Simulation summary

## Fe3Co4Ge2 (space group P-3m1)
DFT (r2SCAN) results
mass density: 8.74 g/cm^3
energy above the convex hull of competing phases: 34 meV/atom
cohesive energy E_c: 4.67 eV/atom
N(E_F): 0.53 per eV per atom

## CaLa2Ag4Zn2Al5 (space group Immm)
DFT (r2SCAN) results
average volume per atom: 20.7 A^3/atom

## rock-salt LiCl (space group Fm-3m)
DFT (r2SCAN) results
bulk elastic modulus: 35 GPa
expt.: bulk modulus 31.5 GPa (single crystal, 298 K, single-crystal elastic constants)

## (10-10) InTi4N3 surface (space group P63/mmc)
DFT (r2SCAN) results
E_vac − E_F: 3.37 eV